Computed values

compound & symmetry & system & lab value & functional & remark & result \\
\hline
monoclinic GaAl₃PAs₃ & Pm & - & - & r²SCAN & - & cell parameter a 6.527 Å; b 3.968 Å; lattice constant c 6.868 Å; volumetric mass density 3.794 g cm⁻³; mean nearest-neighbor separation 2.414 Å; β angle of the conventional unit cell 90.02 deg \\
TaTi & Pm-3m & (110) surface, 9.3 Å film & - & GGA-PBE & - & density of states within about 0.2 eV of the Fermi energy 1.687 states/eV per atom \\
TaNb2CN2 & P3m1 & Cl substituting for C, 1 in 4 & - & GGA-PBE & - & substitutional energy 1.16 eV \\
trigonal In₂GaSb₃ & P3m1 & neutral vacant indium site (site 2 of 2), supercell of 24 atoms & - & r²SCAN & - & density of states within about 0.4 eV of the Fermi energy 0.332 states/eV per atom \\
monoclinic Sn₂Ge₃ & Cm & - & - & PBE+D3(BJ) & doubtful: it includes the strain energy of another functional's geometry & formation energy from the elements 0.03 eV/atom \\
monoclinic Al₅Ga₃N₈ & Cm & - & - & revPBE & - & theoretical band gap 3.18 eV \\
Mg2Cd2SSeTe2 & Pmm2 & - & - & WC & - & directionally averaged hole effective mass (harmonic mean) 0.297 m₀ \\
(010) orthorhombic IrPtSi₂ surface & Pmc2₁ & 12.0 Å slab & - & GGA-PBEsol & - & mean nearest-neighbor separation 2.381 Å; film thickness measured between the outermost atomic centers 10.79 Å; minimum interatomic distance 2.335 Å \\
(001) orthorhombic CsAgCl₂ surface & - & 5.8 Å slab & - & GGA-PBE & - & electron affinity χ 2.61 eV \\
β-Sn & I41/amd & (110) surface, 4.2 Å film & Sn (β (white), I41/amd): work function = 4.42 eV (photoelectric) & GGA-PBE & - & electron work function 4.39 eV \\
monoclinic W₂Mo₃S₃Se₇ & Cm & neutral sulfur antisite on the molybdenum site (next to 6 Se), supercell of 30 atoms & - & r2SCAN+D3(BJ) & - & average outward relaxation of the first-neighbor shell around the defect 0.064 Å; largest atomic shift in the host crystal 0.152 Å \\
(100) monoclinic TiNb₂Al₉ surface & C2/m & 13.6 Å slab & - & LDA & - & density of states within about 0.2 eV of the Fermi energy 0.518 states/eV per atom \\